Computed values

Within DFT-LDA, TiGeO4 (I-4m2) (remark: doubtful: it includes the strain energy of another functional's geometry) is found to have an enthalpy of mixing ΔH_mix from the I41/amd end members TiO2 and GeO2 of 11.55 meV atom⁻¹. Within HSE06 hybrid DFT, TiGe3O8 (C222) is found to have an enthalpy of mixing ΔH_mix from the I41/amd end members TiO2 and GeO2 of 17.41 meV atom⁻¹.